DFT results

With harmonic transition-state theory on rev-vdW-DF2, we obtain for the reaction Ir(C2H4)2(acac)* → Ir(C2H4)2* + acac* on Ir(111) precovered with 11.2 Al per nm² (1.61 nm² cell, acac: acetylacetonate) (remark: this method missed its lab check on clean surfaces' barriers; the surface itself rearranges; an adsorbed state may be short-lived; the search may have missed a lower arrangement of the layer; DFT didn't follow the whole path; may be too fast, as any rise to the separated fragments isn't counted) a log10 of the forward rate coefficient in s⁻¹ at 200 °C of 9.9, a log10 of the forward rate coefficient in s⁻¹ at 300 °C of 10.5 and a log10 of the forward rate coefficient in s⁻¹ at 400 °C of 11.0.
Calculations on the elementary step Al(CH3)3* → Al(CH3)2* + CH3* over the Al termination of Al3Ti(110) in the presence of preadsorbed iodine (6.4 atoms/nm²) (A = 1.4 nm²) with harmonic transition-state theory on RPBE//rev-vdW-DF2 (remark: the layer has a lower arrangement that the search missed; the layer rearranges into a higher form than its reference, and a lower one may exist; the reactant is unbound in this method, so this means little) yield a log10 of the forward rate coefficient in s⁻¹ at 200 °C of -4.1, a log10 of the forward rate coefficient in s⁻¹ at 300 °C of -1.5 and a log10 of the forward rate coefficient in s⁻¹ at 400 °C of 0.3.
With harmonic transition-state theory on rev-vdW-DF2, we obtain for the reaction CH3CHCH2N(CH3)CH3* → CH3CHCH2* + N(CH3)2* on Al-terminated Ni2Al3(10-11) (remark: this method missed its lab check on barriers) a log10 of the forward rate coefficient in s⁻¹ at 200 °C of 3.1, a log10 of the forward rate coefficient in s⁻¹ at 300 °C of 5.2, a log10 of the forward rate coefficient in s⁻¹ at 400 °C of 6.7 and a log10(k_rev/s⁻¹) at 300 °C, per site at unit coverages of -4.4.
With harmonic transition-state theory on r²SCAN+rVV10//rev-vdW-DF2, we obtain for CH3OH* + Br* → CH3O* + HBr* on W(110) (remark: the same calculation in rev-vdW-DF2 missed its lab check on barriers) a lg(kf/s⁻¹) at 200 °C, site-normalised, unit coverages of -1.6, a lg(kf/s⁻¹) at 300 °C, site-normalised, unit coverages of 0.8, a lg(kf/s⁻¹) at 400 °C, site-normalised, unit coverages of 2.5 and a log10(k_rev/s⁻¹) at 300 °C, per site at unit coverages of 9.4.
Calculations on the reaction CHCHCH* → C2H2* + CH* on Al/Cu-terminated η2-CuAl(001) (axes b < c < a) with harmonic transition-state theory on r²SCAN+rVV10//rev-vdW-DF2 (remark: the same calculation in rev-vdW-DF2 missed its lab check on barriers; the surface itself rearranges) yield a log10 of the forward rate coefficient in s⁻¹ at 200 °C of -9.2, a log10 of the forward rate coefficient in s⁻¹ at 300 °C of -5.4, a log10 of the forward rate coefficient in s⁻¹ at 400 °C of -2.6 and a log10(k_rev/s⁻¹) at 300 °C, per site at unit coverages of -0.6.
Calculations on the reaction HCOOH* → HCO* + OH* on Pt(111) with harmonic transition-state theory on rev-vdW-DF2 (remark: this method missed its lab check on barriers) yield a log10 of the forward rate coefficient in s⁻¹ at 200 °C of 3.3, a log10 of the forward rate coefficient in s⁻¹ at 300 °C of 4.8, a log10 of the forward rate coefficient in s⁻¹ at 400 °C of 5.8, a log10(k_rev/s⁻¹) at 300 °C, per site at unit coverages of 10.0 and a log10 of the reaction probability per gas-surface collision at 300 °C of -6.5.
Calculations on the reaction Rh(acac)(cod)* + H* → Rh(cod)* + Hacac* on Rh(211) (Hacac: acetylacetone (enol), acac: acetylacetonate, cod: 1,5-cyclooctadiene) with harmonic transition-state theory on rev-vdW-DF2 (remark: this method missed its lab check on barriers; a lower path, on which other bonds change too, may exist; the barrier may be far too high, as the path may not begin at the reactant's lowest pose; only an estimate, as no saddle converged) yield a lg(kf/s⁻¹) at 200 °C, site-normalised, unit coverages of 5.3, a lg(kf/s⁻¹) at 300 °C, site-normalised, unit coverages of 6.8, a lg(kf/s⁻¹) at 400 °C, site-normalised, unit coverages of 7.9 and a log10(k_rev/s⁻¹) at 300 °C, per site at unit coverages of 3.0.
Calculations on the NiSi(010) surface step CH3CHCH(ad) → CH3CCH(ad) + H(ad) (Ni/Si-terminated, cell edges b < a < c) with harmonic transition-state theory on rev-vdW-DF2 (remark: this method missed its lab check on barriers) yield a log10 of the forward rate coefficient in s⁻¹ at 200 °C of 7.0, a log10 of the forward rate coefficient in s⁻¹ at 300 °C of 8.1, a log10 of the forward rate coefficient in s⁻¹ at 400 °C of 8.8 and a log10(k_rev/s⁻¹) at 300 °C, per site at unit coverages of 6.0.